Calculated properties

We ran r²SCAN on an O atom (bonded to 2 Ga and 1 Zn; 2.63 Å from the defect) at an O vacancy holding one H (charge -1; as H on metal; the missing O was bonded to 3 Ga; nearest metals Ga at 1.5 Å, Ga at 1.7 Å, Ga at 2.1 Å, Zn at 3.6 Å and Ga at 3.6 Å) in amorphous Ga-Zn oxide (Ga:Zn = 2:1) (remark: such values missed their lab check; a learned potential made the glass; metals trap two of the electrons) and found that its quadrupole coupling C_Q of ¹⁷O is 6.49 MHz and its field-gradient asymmetry η is 0.31.

We ran LAK on r2SCAN geometries on an O atom (bonded to 3 Ga; 3.90 Å from the defect) at interstitial H (charge +1; as a hydroxyl; nearest metals Ga at 2.4 Å, Zn at 2.7 Å, In at 2.7 Å, Ga at 2.8 Å and In at 3.2 Å) in amorphous 3:2:1 indium-gallium-zinc oxide (remark: such values missed their lab check; a learned potential made the glass) and found that its quadrupole coupling C_Q of ¹⁷O is 4.62 MHz.

We ran HSE06 on r2SCAN geometries on an O atom (bonded to 2 Ga and 2 Zn; 3.17 Å from the defect) at an O vacancy with one H 2.2 Å away (charge -1; as H on metal; the missing O was bonded to 2 Ga and 1 Zn; the metals nearest to the vacant site are Ga at 1.6 Å, Ga at 1.6 Å, Zn at 2.1 Å, Ga at 3.2 Å and Zn at 3.4 Å) in a-InGaZnO4 obtained at a quenching rate of 3 K ps⁻¹ (remark: such values missed their lab check; a learned potential made the glass; metals trap two of the electrons, and in HSE06 such forms are almost never as stable as charge +1) and found that its quadrupole coupling C_Q of ¹⁷O is 3.18 MHz.

When an O atom (bonded to 1 In and 2 Ga at 1.83 to 2.28 Å) in amorphous In-Ga-Zn oxide (In:Ga:Zn = 1:2:1) (defect-free, quenched sample 8) is calculated with LAK on r2SCAN geometries (remark: such values missed their lab check; a learned potential made the glass), the quadrupole coupling C_Q of ¹⁷O is 4.26 MHz.

We ran HSE06 on r2SCAN geometries on an O atom (bonded to 1 In, 1 Ga and 2 Zn; 3.45 Å from the defect) at an O vacancy (charge +2; the missing O was bonded to 2 In and 1 Zn; nearest metals Zn at 2.3 Å, In at 2.3 Å, In at 2.8 Å, In at 3.1 Å and In at 3.2 Å) in amorphous 2:1:3 indium-gallium-zinc oxide (remark: such values missed their lab check; a learned potential made the glass) and found that its quadrupole coupling C_Q of ¹⁷O is 2.01 MHz.

When an O atom (bonded to 4 In; 3.61 Å from the defect) at interstitial H (charge -1; as a hydroxyl; nearest metals In at 2.4 Å, In at 2.7 Å, In at 2.8 Å, In at 2.8 Å and Zn at 3.2 Å) in amorphous indium zinc oxide with an atomic In:Zn ratio of 5:1 is calculated with LAK on r2SCAN geometries (remark: such values missed their lab check; a learned potential made the glass; it may ionize in a larger cell; metals trap two of the electrons, and in HSE06 such forms are almost never as stable as charge +1; includes a lasting rearrangement of the glass), the quadrupole coupling C_Q of ¹⁷O is -3.35 MHz.

When an O atom (bonded to 3 In and 1 Zn; 3.21 Å from the defect) at an O vacancy with one H 4.2 Å away (charge -1; as H on metal; the missing O was bonded to 2 In and 2 Ga; the metals nearest to the vacant site are In at 1.6 Å, Zn at 1.8 Å, Ga at 1.9 Å, Ga at 3.1 Å and Ga at 3.6 Å) in amorphous 2:3:1 indium-gallium-zinc oxide is calculated with r²SCAN (remark: such values missed their lab check; a learned potential made the glass; it may ionize in a larger cell; metals trap two of the electrons, and in HSE06 such forms are almost never as stable as charge +1), the quadrupole coupling C_Q of ¹⁷O is -1.50 MHz and the field-gradient asymmetry η is 0.56.

When an O atom (bonded to 2 In and 2 Ga; 3.26 Å from the defect) at an O vacancy holding one H (charge +1; as H on metal; the missing O was bonded to 1 In and 2 Ga; nearest metals Ga at 1.7 Å, In at 2.2 Å, Ga at 2.4 Å, In at 3.2 Å and Ga at 3.6 Å) in amorphous indium gallium oxide with an atomic In:Ga ratio of 1:2 is calculated with HSE06 on r2SCAN geometries (remark: such values missed their lab check; a learned potential made the glass), the quadrupole coupling C_Q of ¹⁷O is 3.25 MHz.